DFT results

1. Ba2GaSbO6 [P4/mmm]: r2SCAN lowest ω_opt(Γ) (< 0 if imaginary) 91.17 1/cm
2. SnSSe, ultrathin sheet: rev-vdW-DF2 mean in-plane stiffness (2D Young's modulus) 60.95 N/m
3. SnSi2O6 [C2], -2% uniaxial strain along [100]: PET-OMAD-S (machine-learned potential) total energy per atom referenced to zero strain 0.654 meV/atom, σ_uniaxial (tensile > 0) -0.724 GPa
4. 2H-carborundum [P6_3mc], started as wurtzite: PW91 total energy with respect to the R3m structure 4.80 meV/atom
5. Hf2ZrNbO8 [Pmm2]: PET-OMat-S (machine-learned potential) atomic volume 11.2 A^3/atom
6. Ag2PbSnTe4 [I-4]: PBEsol (remark: without LO-TO splitting) highest optical phonon frequency at Γ 162 1/cm
7. ordered Ga2Sb0.5P1.5As [Cm], +2% biaxial strain in the (001) plane: GFN1-xTB (tight binding) atomic volume 24.2 A^3/atom
8. Al6P5As [R3]: PBE average electron effective mass 0.33 m_0
9. WMoS3Se [P3m1], +2% biaxial strain in the (0001) plane: MACE-MPA-0+D3(BJ) (machine-learned potential) total energy per atom referenced to zero strain 12.75 meV/atom, average of the two in-plane principal stresses (tension taken as positive) 5.313 GPa
10. CuAu-ordered GaP0.5As0.5, +1% uniaxial strain along [001]: PBEsol total energy per atom referenced to zero strain 0.534 meV/atom, σ_uniaxial (tensile > 0) 0.894 GPa
11. GeSi2N4 [P2_1/m], at 15 GPa: PET-OMAD-S (machine-learned potential) atomic volume 10.4 A^3/atom
12. copper indium selenide [P-4m2]: r2SCAN (remark: doubtful) lowest ω_opt(Γ) (< 0 if imaginary) 39.37 1/cm